First-principles data

Within LDA, Al<sub>2</sub>Ni (space group I4/mcm, No. 140) is found to have a computed electronic band gap of 0.0 eV.
dilithium disulfide (space group P6<sub>3</sub>/mmc, No. 194) was studied in r2SCAN, where its atomic volume equals 16 Å^3/atom.
Within r2SCAN, Mn2Co4AlSn (space group R-3m) (on the lattice of Mn2Co4AlGe) is found to have an isotropic aggregate V<sub>S</sub> of 3.801 km/s and a θ<sub>D</sub>^el of 560.5 K.
Within r²SCAN+rVV10, ZrPtSe<sub>2</sub>Te<sub>2</sub> (space group P-3m1, No. 164) is found to have a unit-cell edge length a of 3.827 angstrom, a c of 12.01 angstrom, a volumetric mass density of 7.625 g/cm^3 and a mean NN distance of 2.711 angstrom.
LaYScAlO<sub>6</sub> (space group R3, No. 146) (-1% uniaxial strain along [11-20]) was studied in LDA, where its computed electronic band gap equals 4.2 eV.
Within EAM (force field), Ti<sub>2</sub>W<sub>5</sub> (space group C2/m, No. 12) is found to have a modulus of rigidity (Hill average) of 117.1 GPa, a Hill Young's modulus E<sub>H</sub> of 300.0 GPa, a Poisson's ratio ν<sub>H</sub> in the Hill approximation of 0.281, a v<sub>L</sub> (polycrystal) of 5.102 km/s, an isotropic aggregate V<sub>S</sub> of 2.816 km/s and a θ<sub>D</sub>^el of 368.4 K.
Within PET-OMat-S (machine-learned potential), CsTlRuBr6 (space group P42/mmc) is found to have an atomic volume of 34 Å^3/atom.
Y<sub>4</sub>Ta<sub>3</sub>NbO<sub>16</sub> (space group C2, No. 5) was studied in MACE-MPA-0 (machine-learned potential), where its ΔE<sub>f</sub> equals -3.4 eV per atom.